## Rb2PbHfTe4 (P2/m)
r2SCAN+SOC results
valence-band spin-splitting energy: 0.00 meV
spin-splitting parameter α of the valence band: 0.00 eV Å
magnitude of the conduction-band spin splitting: 0.00 meV
spin-splitting strength α in the conduction band: 0.00 eV Å

## Na2CoAuH6 (P-3m1)
r2SCAN+SOC results
valence-band spin-splitting energy: 0.00 meV
spin-splitting parameter α of the valence band: 0.00 eV Å
magnitude of the conduction-band spin splitting: 0.00 meV
spin-splitting strength α in the conduction band: 0.00 eV Å

## BaWN3 (P21/c)
r2SCAN+SOC results
valence-band spin-splitting energy: 0.00 meV
spin-splitting parameter α of the valence band: 0.00 eV Å
magnitude of the conduction-band spin splitting: 0.00 meV
spin-splitting strength α in the conduction band: 0.00 eV Å

## Cs4InBr5 (I4)
r2SCAN+SOC results
valence-band spin-splitting energy: 0.00 meV
magnitude of the conduction-band spin splitting: 5 meV

## KNa2Sn2Br7 (Imm2)
r2SCAN+SOC results
valence-band spin-splitting energy: 2 meV
spin-splitting parameter α of the valence band: 0.25 eV Å
magnitude of the conduction-band spin splitting: 10 meV
spin-splitting strength α in the conduction band: 0.27 eV Å

## B4H10 (P21/c)
r2SCAN+SOC results
valence-band spin-splitting energy: 0.00 meV
spin-splitting parameter α of the valence band: 0.00 eV Å
magnitude of the conduction-band spin splitting: 0.00 meV
spin-splitting strength α in the conduction band: 0.00 eV Å

## Sr2GaGeP (P21/m)
r2SCAN+SOC results
valence-band spin-splitting energy: 0.00 meV
spin-splitting parameter α of the valence band: 0.00 eV Å
magnitude of the conduction-band spin splitting: 0.00 meV
spin-splitting strength α in the conduction band: 0.00 eV Å

## PbAc2Br2 (R-3m)
r2SCAN+SOC results
valence-band spin-splitting energy: 0.00 meV
spin-splitting parameter α of the valence band: 0.00 eV Å
magnitude of the conduction-band spin splitting: 0.00 meV
spin-splitting strength α in the conduction band: 0.00 eV Å

## Ag3BiSe3 (R-3)
r2SCAN+SOC results
valence-band spin-splitting energy: 0.00 meV
spin-splitting parameter α of the valence band: 0.00 eV Å
magnitude of the conduction-band spin splitting: 0.00 meV
spin-splitting strength α in the conduction band: 0.00 eV Å

## PbGe2O6 (P-31m)
r2SCAN+SOC results
valence-band spin-splitting energy: 0.00 meV
spin-splitting parameter α of the valence band: 0.00 eV Å
magnitude of the conduction-band spin splitting: 0.00 meV
spin-splitting strength α in the conduction band: 0.00 eV Å

## Ca3Cu2Zn2P4 (P-3m1)
r2SCAN+SOC results
valence-band spin-splitting energy: 0.00 meV
spin-splitting parameter α of the valence band: 0.00 eV Å
magnitude of the conduction-band spin splitting: 0.00 meV
spin-splitting strength α in the conduction band: 0.00 eV Å

## RbAgHfS3 (P21/m)
r2SCAN+SOC results
valence-band spin-splitting energy: 0.00 meV
spin-splitting parameter α of the valence band: 0.00 eV Å
magnitude of the conduction-band spin splitting: 0.00 meV
spin-splitting strength α in the conduction band: 0.00 eV Å

## Ag8GeTe6 (Pmn21)
r2SCAN+SOC results
valence-band spin-splitting energy: 0.00 meV
spin-splitting parameter α of the valence band: 0.07 eV Å
magnitude of the conduction-band spin splitting: 16 meV
spin-splitting strength α in the conduction band: 0.54 eV Å

## RbSn2Cl5 (I4/mcm)
r2SCAN+SOC results
valence-band spin-splitting energy: 0.00 meV
spin-splitting parameter α of the valence band: 0.00 eV Å
magnitude of the conduction-band spin splitting: 0.00 meV
spin-splitting strength α in the conduction band: 0.00 eV Å

## C3H6BiN9O (P21/c)
r2SCAN+SOC results
valence-band spin-splitting energy: 0.00 meV
spin-splitting parameter α of the valence band: 0.00 eV Å
magnitude of the conduction-band spin splitting: 0.00 meV
spin-splitting strength α in the conduction band: 0.00 eV Å

## Cs2K2B10O17 (C2/c)
r2SCAN+SOC results
valence-band spin-splitting energy: 0.00 meV
spin-splitting parameter α of the valence band: 0.00 eV Å
magnitude of the conduction-band spin splitting: 0.00 meV
spin-splitting strength α in the conduction band: 0.00 eV Å

## LaYO2Se (P21/m)
r2SCAN+SOC results
valence-band spin-splitting energy: 0.00 meV
spin-splitting parameter α of the valence band: 0.00 eV Å
magnitude of the conduction-band spin splitting: 0.00 meV
spin-splitting strength α in the conduction band: 0.00 eV Å

## AgSnO(AsO4) (C2/c)
r2SCAN+SOC results
valence-band spin-splitting energy: 0.00 meV
spin-splitting parameter α of the valence band: 0.00 eV Å
magnitude of the conduction-band spin splitting: 0.00 meV
spin-splitting strength α in the conduction band: 0.00 eV Å

## Rb2HfO3 (Cmcm)
r2SCAN+SOC results
valence-band spin-splitting energy: 0.00 meV
spin-splitting parameter α of the valence band: 0.00 eV Å
magnitude of the conduction-band spin splitting: 0.00 meV
spin-splitting strength α in the conduction band: 0.00 eV Å

## La2SiO4Se (Pbcm)
r2SCAN+SOC results
valence-band spin-splitting energy: 0.00 meV
spin-splitting parameter α of the valence band: 0.00 eV Å
magnitude of the conduction-band spin splitting: 0.00 meV
spin-splitting strength α in the conduction band: 0.00 eV Å

## Pb2ZrTiO6 (R3m)
r2SCAN+SOC results
valence-band spin-splitting energy: 11 meV
spin-splitting parameter α of the valence band: 0.36 eV Å
magnitude of the conduction-band spin splitting: 0.00 meV

## Be2BrCl3 (Cm)
r2SCAN+SOC results
valence-band spin-splitting energy: 3 meV
magnitude of the conduction-band spin splitting: 0.00 meV

## Ge2OF5 (C2/m)
r2SCAN+SOC results
valence-band spin-splitting energy: 0.00 meV
spin-splitting parameter α of the valence band: 0.00 eV Å
magnitude of the conduction-band spin splitting: 0.00 meV
spin-splitting strength α in the conduction band: 0.00 eV Å

## K2LiNbO4 (C2/m)
r2SCAN+SOC results
valence-band spin-splitting energy: 0.00 meV
spin-splitting parameter α of the valence band: 0.00 eV Å
magnitude of the conduction-band spin splitting: 0.00 meV
spin-splitting strength α in the conduction band: 0.00 eV Å